Calculated properties

At the LAK on r²SCAN geometries level, an In atom (neighbours O at 2.16, 2.16, 2.20, 2.22, 2.23 and 2.31 Å; nearest metal Zn at 3.05 Å; 5.56 Å from the defect) at an O vacancy (charge +1; the missing O was bonded to 4 Zn; nearest metals Zn at 2.0 Å, Zn at 2.1 Å, Zn at 2.2 Å, Zn at 3.2 Å and Zn at 3.3 Å) in amorphous In-Ga-Zn oxide (In:Ga:Zn = 1:1:4) (remark: not checked against measurements; a learned potential made the glass; the isotropic part lacks core polarization; this form is never the stable one in HSE06) shows an isotropic hyperfine interaction with the indium-115 nucleus of 72.5 MHz, a ¹¹⁵In hyperfine interaction along the principal axis of weakest coupling of 70.4 MHz, a principal hyperfine parameter A_ii of ¹¹⁵In (second largest in magnitude) of 70.6 MHz and a largest-magnitude principal value of the ¹¹⁵In hyperfine tensor of 76.6 MHz.
At the HSE06 on r²SCAN geometries level, an In atom (neighbours O at 2.06, 2.13, 2.16, 2.20, 2.30 and 2.32 Å; nearest metal Ga at 3.04 Å; 4.37 Å from the defect) at an O vacancy (charge +1; the missing O was bonded to 1 In and 2 Ga; nearest metals Ga at 1.7 Å, In at 2.1 Å, Ga at 2.4 Å, Ga at 2.7 Å and Ga at 3.5 Å) in amorphous In-Ga-O with In:Ga = 3:1 (remark: not checked against measurements; a learned potential made the glass; this method's Ga and In couplings were 30 to 70% too small in two measured radicals; the isotropic part lacks core polarization; this form is never the stable one in HSE06) shows an isotropic hyperfine interaction with the indium-115 nucleus of 72.4 MHz, a ¹¹⁵In hyperfine interaction along the principal axis of weakest coupling of 71.4 MHz, a principal hyperfine parameter A_ii of ¹¹⁵In (second largest in magnitude) of 71.8 MHz and a largest-magnitude principal value of the ¹¹⁵In hyperfine tensor of 73.9 MHz.
According to HSE06 on r²SCAN geometries, an In atom (neighbours O at 2.10, 2.11, 2.16 and 2.17 Å; nearest metal In at 3.15 Å; 1.96 Å from the defect) with the most spin in its sphere at an O vacancy (charge +1; the missing O was bonded to 2 In and 1 Ga; nearest metals In at 1.9 Å, In at 2.0 Å, Ga at 2.1 Å, Ga at 2.9 Å and In at 3.5 Å) in amorphous InGaZnO4 of low density (5.24 g/cm³) (remark: not checked against measurements; a learned potential made the glass; this method's Ga and In couplings were 30 to 70% too small in two measured radicals; the isotropic part lacks core polarization; this form is never the stable one in HSE06) has an isotropic hyperfine interaction with the indium-115 nucleus of 2588 MHz, a ¹¹⁵In hyperfine interaction along the principal axis of weakest coupling of 2527 MHz, a principal hyperfine parameter A_ii of ¹¹⁵In (second largest in magnitude) of 2530 MHz and a largest-magnitude principal value of the ¹¹⁵In hyperfine tensor of 2709 MHz.
At the DFT-r2SCAN level, an In atom (neighbours O at 2.08, 2.09, 2.13, 2.27 and 2.33 Å; nearest metal Zn at 2.93 Å; 2.43 Å from the defect) at an O vacancy (charge +1; the missing O was bonded to 3 In and 1 Ga; nearest metals Ga at 1.8 Å, In at 2.4 Å, In at 2.4 Å, In at 2.5 Å and Ga at 3.6 Å) in amorphous indium gallium zinc oxide with an atomic ratio of In:Ga:Zn = 2:1:2 (remark: not checked against measurements; a learned potential made the glass; this method's Ga and In couplings were 30 to 70% too small in two measured radicals; the isotropic part lacks core polarization; this form is never the stable one in HSE06) shows an isotropic hyperfine interaction with the indium-115 nucleus of 33.3 MHz, a ¹¹⁵In hyperfine interaction along the principal axis of weakest coupling of 26.5 MHz, a principal hyperfine parameter A_ii of ¹¹⁵In (second largest in magnitude) of 27.5 MHz and a largest-magnitude principal value of the ¹¹⁵In hyperfine tensor of 45.7 MHz.
According to DFT-r2SCAN, an In atom (neighbours O at 2.14, 2.15, 2.16, 2.18, 2.20 and 2.33 Å; nearest metal Zn at 3.13 Å; 5.2 Å from the defect) at an O vacancy (charge +1; the missing O was bonded to 2 In and 2 Zn; nearest metals In at 2.0 Å, Zn at 2.0 Å, In at 2.5 Å, Zn at 2.7 Å and Zn at 3.1 Å) in amorphous indium gallium zinc oxide with an atomic ratio of In:Ga:Zn = 5:1:6 (remark: not checked against measurements; a learned potential made the glass; it may ionize in a larger cell; this method's Ga and In couplings were 30 to 70% too small in two measured radicals; the isotropic part lacks core polarization; this form is never the stable one in HSE06) has an isotropic hyperfine interaction with the indium-115 nucleus of 278 MHz, a ¹¹⁵In hyperfine interaction along the principal axis of weakest coupling of 273 MHz, a principal hyperfine parameter A_ii of ¹¹⁵In (second largest in magnitude) of 273 MHz and a largest-magnitude principal value of the ¹¹⁵In hyperfine tensor of 289 MHz.
At the LAK on r²SCAN geometries level, an In atom (neighbours O at 2.08, 2.12, 2.22, 2.27 and 2.32 Å; nearest metal In at 2.83 Å; 1.8 Å from the defect) with the most spin in its sphere at an O vacancy (charge +1; the missing O was bonded to 3 In; nearest metals In at 1.8 Å, In at 2.3 Å, In at 2.7 Å, In at 3.8 Å and In at 3.9 Å) in amorphous indium gallium zinc oxide with an atomic ratio of In:Ga:Zn = 4:1:1 (remark: not checked against measurements; a learned potential made the glass; it may ionize in a larger cell; the isotropic part lacks core polarization; this form is never the stable one in HSE06) shows an isotropic hyperfine interaction with the indium-115 nucleus of 1669 MHz, a ¹¹⁵In hyperfine interaction along the principal axis of weakest coupling of 1617 MHz, a principal hyperfine parameter A_ii of ¹¹⁵In (second largest in magnitude) of 1619 MHz and a largest-magnitude principal value of the ¹¹⁵In hyperfine tensor of 1773 MHz.
At the LAK on r²SCAN geometries level, an In atom (neighbours O at 2.12, 2.13, 2.18, 2.19 and 2.29 Å; nearest metal Ga at 3.06 Å; 5.94 Å from the defect) at an O vacancy holding one H (charge 0; as H on metal; the missing O was bonded to 3 In; nearest metals In at 1.9 Å, In at 2.1 Å, Ga at 3.2 Å, In at 3.3 Å and In at 3.5 Å) in amorphous In-Ga-O with In:Ga = 1:1 (remark: not checked against measurements; a learned potential made the glass; it may ionize in a larger cell; the isotropic part lacks core polarization; this form is never the stable one in HSE06) shows an isotropic hyperfine interaction with the indium-115 nucleus of 92.0 MHz, a ¹¹⁵In hyperfine interaction along the principal axis of weakest coupling of 92.0 MHz, a principal hyperfine parameter A_ii of ¹¹⁵In (second largest in magnitude) of 92.0 MHz and a largest-magnitude principal value of the ¹¹⁵In hyperfine tensor of 93.0 MHz.
According to DFT-r2SCAN, an In atom (neighbours O at 2.05, 2.11, 2.15, 2.19 and 2.20 Å; nearest metal Ga at 2.81 Å; 2.18 Å from the defect) at an O vacancy (charge +1; the missing O was bonded to 1 In and 2 Ga; nearest metals Ga at 1.7 Å, In at 2.2 Å, Ga at 2.7 Å, In at 3.4 Å and Ga at 3.4 Å) in amorphous indium gallium zinc oxide with an atomic ratio of In:Ga:Zn = 1:4:1 (remark: not checked against measurements; a learned potential made the glass; this method's Ga and In couplings were 30 to 70% too small in two measured radicals; the isotropic part lacks core polarization; this form is never the stable one in HSE06) has an isotropic hyperfine interaction with the indium-115 nucleus of 626 MHz, a ¹¹⁵In hyperfine interaction along the principal axis of weakest coupling of 601 MHz, a principal hyperfine parameter A_ii of ¹¹⁵In (second largest in magnitude) of 606 MHz and a largest-magnitude principal value of the ¹¹⁵In hyperfine tensor of 673 MHz.
At the LAK on r²SCAN geometries level, an In atom (neighbours O at 2.14, 2.15, 2.17, 2.19 and 2.21 Å; nearest metal Ga at 3.31 Å; 4.74 Å from the defect) at an O vacancy (charge +1; the missing O was bonded to 3 In; nearest metals In at 1.9 Å, In at 2.1 Å, In at 2.3 Å, In at 3.4 Å and In at 3.4 Å) in amorphous In-Ga-O with In:Ga = 2:1 (remark: not checked against measurements; a learned potential made the glass; the isotropic part lacks core polarization; this form is never the stable one in HSE06) shows an isotropic hyperfine interaction with the indium-115 nucleus of 142 MHz, a ¹¹⁵In hyperfine interaction along the principal axis of weakest coupling of 138 MHz, a principal hyperfine parameter A_ii of ¹¹⁵In (second largest in magnitude) of 139 MHz and a largest-magnitude principal value of the ¹¹⁵In hyperfine tensor of 151 MHz.
According to LAK on r²SCAN geometries, an In atom (neighbours O at 2.12, 2.13, 2.17 and 2.26 Å; nearest metal In at 3.16 Å; 2.06 Å from the defect) with the most spin in its sphere at an O vacancy (charge +1; the missing O was bonded to 2 In and 1 Zn; nearest metals In at 2.1 Å, In at 2.3 Å, Zn at 2.3 Å, In at 3.0 Å and In at 3.2 Å) in amorphous indium gallium zinc oxide with an atomic ratio of In:Ga:Zn = 2:1:3 (remark: not checked against measurements; a learned potential made the glass; the isotropic part lacks core polarization; this form is never the stable one in HSE06) has an isotropic hyperfine interaction with the indium-115 nucleus of 3344 MHz, a ¹¹⁵In hyperfine interaction along the principal axis of weakest coupling of 3258 MHz, a principal hyperfine parameter A_ii of ¹¹⁵In (second largest in magnitude) of 3260 MHz and a largest-magnitude principal value of the ¹¹⁵In hyperfine tensor of 3514 MHz.
According to LAK on r²SCAN geometries, an In atom (neighbours O at 2.09, 2.09, 2.15, 2.18, 2.24 and 2.34 Å; nearest metal Ga at 2.96 Å; 5.2 Å from the defect) at an O vacancy (charge +1; the missing O was bonded to 1 In and 2 Ga; nearest metals Ga at 1.7 Å, In at 2.7 Å, Ga at 2.9 Å, Ga at 3.0 Å and Zn at 3.1 Å) in amorphous indium gallium zinc oxide with an atomic ratio of In:Ga:Zn = 1:2:1 (remark: not checked against measurements; a learned potential made the glass; the isotropic part lacks core polarization; this form is never the stable one in HSE06) has an isotropic hyperfine interaction with the indium-115 nucleus of 33.5 MHz, a ¹¹⁵In hyperfine interaction along the principal axis of weakest coupling of 32.1 MHz, a principal hyperfine parameter A_ii of ¹¹⁵In (second largest in magnitude) of 32.3 MHz and a largest-magnitude principal value of the ¹¹⁵In hyperfine tensor of 36.2 MHz.
At the HSE06 on r²SCAN geometries level, an In atom (neighbours O at 2.15, 2.16, 2.22 and 2.23 Å; nearest metal Zn at 2.93 Å; 1.97 Å from the defect) with the most spin in its sphere at an O vacancy (charge +1; the missing O was bonded to 3 In; nearest metals In at 2.0 Å, In at 2.0 Å, In at 2.2 Å, Zn at 3.2 Å and Zn at 3.2 Å) in amorphous In-Zn-O with In:Zn = 1:5 (remark: not checked against measurements; a learned potential made the glass; it may ionize in a larger cell; this method's Ga and In couplings were 30 to 70% too small in two measured radicals; the isotropic part lacks core polarization; this form is never the stable one in HSE06) shows an isotropic hyperfine interaction with the indium-115 nucleus of 2534 MHz, a ¹¹⁵In hyperfine interaction along the principal axis of weakest coupling of 2470 MHz, a principal hyperfine parameter A_ii of ¹¹⁵In (second largest in magnitude) of 2472 MHz and a largest-magnitude principal value of the ¹¹⁵In hyperfine tensor of 2661 MHz.